TaNb₃Zn₈ in P3m1 by r2SCAN meta-GGA => bulk elastic modulus 158 GPa
MgCoSnF₆ in P312 by r²SCAN+U => bulk elastic modulus 76 GPa
Mg₃Ni₂Pd in P4/mmm by r2SCAN meta-GGA => bulk elastic modulus 99 GPa
Ba2MgAg4Ga3 in P-4m2 by r2SCAN meta-GGA => bulk elastic modulus 50 GPa
rhombohedral PdAl by r2SCAN meta-GGA => bulk elastic modulus 166 GPa
Y₄TeSe₂S in P2/m by r2SCAN meta-GGA => bulk elastic modulus 78 GPa
La₂Cu₃ZnAl₄ in P4̄m2 by r2SCAN meta-GGA => bulk elastic modulus 87 GPa
ZrTi₂Ni in Cmcm by r2SCAN meta-GGA => bulk elastic modulus 126 GPa